{"formula": "Co(0001) on C-ended WC(0001) (tungsten carbide structure)", "xc": "r2SCAN+rVV10", "remark": "this method failed its lab check", "ideal work of separation [J/m²]": 6.01, "work of adhesion W_ad (at most 2γ_metal) [J/m²]": 5.10, "wetting angle θ [deg]": 0}
{"formula": "SiSe2(100) on a WSe2(0001) substrate", "xc": "r2SCAN+rVV10", "ideal work of separation [J/m²]": 0.16, "shortest interfacial contact distance [Å]": 3.63, "dipole potential step across the interface [eV]": -0.06}
{"formula": "Pnma NiSi(001) on P-6m2 InSe(0001)", "xc": "r2SCAN+rVV10", "remark": "this method failed a lab check: work of separation", "ideal work of separation [J/m²]": 0.46}
{"formula": "rhombohedral MoS2(0001) on an AlInAs2(112) [zincblende (110)] substrate", "xc": "r2SCAN+rVV10", "ideal work of separation [J/m²]": 0.25, "shortest interfacial contact distance [Å]": 3.31, "dipole potential step across the interface [eV]": 0.13}